Calculated properties

| Crystal | Space group | System | Functional | Remark | Result | observed |
|---|---|---|---|---|---|---|
| PbTe$_3$(110) surface | P4/mmm | - | r2SCAN+rVV10 | - | electron work function 4.60 eV | - |
| WO$_3$ | Pnma | - | r2SCAN+rVV10 | - | net spin moment 0.00 μB/atom | - |
| ordered Sr$_4$BeGe$_{0.5}$Si$_{2.5}$O$_{14}$B$_2$ | P2 | - | G₀W₀@r2SCAN (with r2SCAN's spin-orbit coupling added) | - | calculated G0W0+SOC direct band gap 7.64 eV; calculated E$_g$,dir − E$_g$ (G0W0+SOC) 0.07 eV | - |
| Na$_3$Li$_3$Fe$_3$(PO$_4$)$_4$ | I2$_1$3 | - | HSE06, on the structure from r2SCAN+U, of the electrons alone, at long wavelengths | - | refractive index n 1.595; birefringence 0.000 | - |
| Rh2O3(II)-type In$_2$O$_3$ | - | - | HSE06 | - | calculated lowest direct bandgap 2.48 eV; calculated band gap with SOC 2.48 eV | In2O3 (Ia-3): optical gap = 3.75 eV (undoped); In2O3 (cubic, Ia-3): band gap = 2.8 eV |
| CuTiMoO$_6$ | C2 | - | r2SCAN | - | net spin moment 0.00 μB/atom | - |
| Mg$_{12}$Se$_2$S$_{21}$ | P3 | temperature: 300 | HSE06 | - | largest eigenvalue of the κ$_l$ tensor at 300 K (HSE06 + BTE) 1.62 W/(m K); direction-averaged LTC in the isotopically pure limit at 300 K (phonon BTE at the HSE06 level) 1.63 W/(m K); 4ph share of the total scattering rate of heat-carrying phonons at 300 K (HSE06 phonon BTE) 18.5 %; phonon MFP at 50% of cumulative κ$_L$ at 300 K from the HSE06 Boltzmann transport equation 5.6 nm; lattice contribution to the a-axis thermal conductivity at 300 K (HSE06 + BTE) 1.62 W/(m K); κ$_{ph}$,b (300 K, HSE06 BTE) 1.62 W/(m K) | - |
| TlCu$_3$In$_6$GeTe$_{13}$ | R3 | - | r2SCAN+rVV10 | - | formation enthalpy -0.31 eV per atom | - |
| BiIn$_2$Te$_4$ | I4/m | - | HSE06 | - | calculated VBM–CBM gap 0.95 eV | - |
| SrCu4Zn2 | Pnma | - | r2SCAN | - | net spin moment 0.00 μB/atom | - |
| AuScS$_2$ | R-3m | - | G₀W₀@r2SCAN | - | G0W0 Fermi surface complexity factor for holes 1.0; G0W0 hole effective mass along the lightest direction 0.45 mₑ; m$_h$* (G0W0, heaviest direction) 0.74 mₑ; assured G₀W₀ valence-band complexity factor 1.0; assured G0W0 hole DOS effective mass 0.59 mₑ | - |
| MnNi$_4$Ga$_2$Al | R-3m | - | Meep, on r2SCAN | - | dense-line contrast of the mask 95.6 %; best focus (BF) difference between two pitches on the photomask 6.0 nm | - |
| Sc$_4$Rh$_3$Ir(103) surface | I4/mmm | - | r2SCAN | - | specific surface energy 2.01 J/m^2 | - |
| Cs$_3$KSn | I-43m | - | r2SCAN | the magnetic order is undecided | net spin moment 0.05 μB/atom | - |
| Ba$_2$Hg$_3$S$_2$ | P4/nmm | - | r2SCAN | - | net spin moment 0.00 μB/atom | - |
| Cs2PbGe | P-42c | temperature: 300 | r2SCAN | - | c-axis phonon thermal conductivity κ$_{ph}$ at T = 300 K (Boltzmann transport equation, r²SCAN meta-GGA) 0.21 W/(m K) | - |
| BaNb$_3$O$_6$ | P6$_3$22 | - | r2SCAN | - | intraband plasma frequency for a-axis polarisation 2.44 eV; plasma frequency ω$_p$ along b 2.44 eV; c-axis plasma energy ħω_p 0.14 eV | - |
| SmBiAl$_2$Mo$_2$O$_{12}$ | P2$_1$ | - | r2SCAN+U | - | density ρ 6.44 g/cm³; E$_{compound}$ − E$_{competing}$ phases 42 meV atom⁻¹ | - |
| Gd3BiMnTi3O14 | R-3m | - | r2SCAN | - | V/N 11.9 Å^3/atom | - |
| Ni$_3$GeO$_5$ | C2/m | - | r2SCAN+U | - | formation enthalpy -1.45 eV per atom | - |
| K$_4$Sr$_{28}$Sn$_{11}$Bi$_{28}$ | P23 | - | r2SCAN+rVV10 | - | B$_0$ 29 GPa | - |
| Pb2ZrTiO6 | P4mm | - | HSE06 | - | formation enthalpy -2.45 eV per atom | - |
| zincblende GaAs | F-43m | carriers: both | a model fitted to full electron-phonon transport (PBEsol, on bands fitted to HSE06's) | - | peak directionally averaged thermoelectric power factor for electrons, predicted by a model fit to full matrix elements 30 μW/(cm K²) | - |
| HfZrRu2Te2 | P-4m2 | - | r2SCAN | - | calculated VBM–CBM gap 0.97 eV | - |